* pristine Co(0001), surface Co atom (bonded to H and 9 Co, and to S of the adsorbate; 0.2 Å above the adsorbate-free surface's top heavy atom) beside reacted MeSH (split into CH3S (on Co) and H (on Co)), surface coverage 1.19 nm⁻²: RPBE ΔSCF on r2SCAN+rVV10 geometries (remark: its lab check passed, but had no case like this; other products may be lower; about the mean of a spin-split line) core-level Co 2p3/2 binding-energy shift (relative to the substrate's own line) -0.13 eV
* adsorbate-free CoSi₂(111) cut to expose an intact Si-Co-Si sandwich layer, surface Co atom (bonded to 7 Si, and to Al of the adsorbate; 0.6 Å below the adsorbate-free surface's top heavy atom) beside reacted AlMe2(OiPr) (split into C4H10AlO (on Co and Si) and CH3 (on Si)), surface coverage 0.91 nm⁻²: RPBE ΔSCF on r2SCAN+rVV10 geometries (remark: its lab check passed, but had no case like this; other products may be lower) core-level Co 2p3/2 binding-energy shift (relative to the substrate's own line) -0.02 eV